DFT results

Crystal & Case & Functional & Remark & Result \\
\hline
6-layer stack of BN in Ab Bc Ca Ab Ca Bc stacking & sites lettered from the bottom, anions in capitals & LDA & not checked against measurements & out-of-plane distance between the interfacial atomic planes of layers 1 and 2 from the bottom 3.228 Å; out-of-plane distance between the interfacial atomic planes of layers 2 and 3 from the bottom 3.233 Å; out-of-plane distance between the interfacial atomic planes of layers 3 and 4 from the bottom 3.232 Å; out-of-plane distance between the interfacial atomic planes of layers 4 and 5 from the bottom 3.232 Å; out-of-plane distance between the interfacial atomic planes of layers 5 and 6 from the bottom 3.228 Å \\
few-layer MoSe$_{2}$ (N = 5) with AbA BcB CaC BcB CaC stacking & sites lettered from the bottom, anions in capitals & optB86b-vdW & not checked against measurements; sensitive to the choice of valence shells & out-of-plane distance between the interfacial atomic planes of layers 1 and 2 from the bottom 3.167 Å; out-of-plane distance between the interfacial atomic planes of layers 2 and 3 from the bottom 3.167 Å; out-of-plane distance between the interfacial atomic planes of layers 3 and 4 from the bottom 3.169 Å; out-of-plane distance between the interfacial atomic planes of layers 4 and 5 from the bottom 3.169 Å \\
a 5-layer stack of H-MoTe2 in AbA CaC AbA BcB CaC stacking & sites lettered from the bottom, anions in capitals & r²SCAN+rVV10 & - & out-of-plane distance between the interfacial atomic planes of layers 1 and 2 from the bottom 3.565 Å; out-of-plane distance between the interfacial atomic planes of layers 2 and 3 from the bottom 3.558 Å; out-of-plane distance between the interfacial atomic planes of layers 3 and 4 from the bottom 3.555 Å; out-of-plane distance between the interfacial atomic planes of layers 4 and 5 from the bottom 3.565 Å \\
AbA–BcB–CaC–BcB–AbA–BcB-stacked 6-layer WS$_{2}$ slab & sites lettered from the bottom, anions in capitals & rev-vdW-DF2 & not checked against measurements & out-of-plane distance between the interfacial atomic planes of layers 1 and 2 from the bottom 3.052 Å; out-of-plane distance between the interfacial atomic planes of layers 2 and 3 from the bottom 3.051 Å; out-of-plane distance between the interfacial atomic planes of layers 3 and 4 from the bottom 3.051 Å; out-of-plane distance between the interfacial atomic planes of layers 4 and 5 from the bottom 3.051 Å; out-of-plane distance between the interfacial atomic planes of layers 5 and 6 from the bottom 3.052 Å \\
a 5-layer stack of InSe in AbbA BccB AbbA BccB CaaC stacking & sites lettered from the bottom, anions in capitals & optB86b-vdW & not checked against measurements; sensitive to the choice of valence shells & out-of-plane distance between the interfacial atomic planes of layers 1 and 2 from the bottom 3.010 Å; out-of-plane distance between the interfacial atomic planes of layers 2 and 3 from the bottom 3.008 Å; out-of-plane distance between the interfacial atomic planes of layers 3 and 4 from the bottom 3.009 Å; out-of-plane distance between the interfacial atomic planes of layers 4 and 5 from the bottom 3.011 Å \\